{"formula": "α-Al2O3", "sg": "R-3c", "case": "Ge on Al's site next to Y on Al's site", "xc": "DFT-HSE06", "net spin moment (charge +1) [μB]": 0, "net spin moment (charge -1) [μB]": 0}
{"formula": "B1 Cu1 O2", "sg": "#122", "case": "substitutional silicon impurity at the boron site (SiB)", "xc": "DD-RSH-CAM", "transition level above valence band (+1/-1) [eV]": 4.32, "transition level below conduction band (+1/-1) [eV]": 0.45}
{"formula": "(001)-oriented In1 Ir2 Nb2 Sb1 surface", "sg": "#122", "case": "top layer half a layer of Ir, then Nb2InSb", "xc": "DFT-r2SCAN", "calculated gap at face [eV]": 0.00}
{"formula": "2H-CuAlO2", "sg": "#194", "case": "neutral oxygen vacancy (VO), oxygen-rich environment", "xc": "DFT-r2SCAN", "defect formation energy [eV]": 6.14}
{"formula": "ordered Hf0.5Zr0.5O2", "sg": "#7", "case": "substitutional lanthanum impurity at the hafnium site neighboring a substitutional yttrium impurity at the hafnium site (LaHf–YHf), modeled as an ordered alloy", "xc": "DFT-HSE06", "binding energy (positive if they attract) (Fermi level at mid-gap) [eV]": -0.18, "binding energy (positive if they attract) (Fermi level at the conduction band's bottom) [eV]": -0.18, "binding energy (positive if they attract) (between neutral defects) [eV]": 0.81}
{"formula": "diamond cubic Si", "sg": "#227", "case": "substitutional platinum impurity neighboring a silicon interstitial (Pt_Si–Si_i)", "xc": "DFT-HSE06", "remark": "Pt_Si–Si_i(+1) has rearranged away from the named sites", "net spin moment (charge +1) [μB]": 1}
{"formula": "2H-WSe2", "case": "substitutional phosphorus impurity at the selenium site neighboring a tungsten vacancy (PSe–VW)", "xc": "DFT-HSE06", "remark": "P_Se–v_W can rearrange into a lower defect", "binding energy (positive if they attract) (Fermi level at mid-gap) [eV]": 0.35}
{"formula": "MnSb2F12", "sg": "P-1", "case": "(001) surface, ending in F over F, F and Sb", "xc": "r2SCAN+U+rVV10", "moment within spheres of topmost atoms (Mn) [μB]": 4.28}